1. Al2 Fe1 Ni1 S5 (space group No. 8): r²SCAN+rVV10 maximum local magnetic moment 3.31 μB, saturation magnetization 0.00 T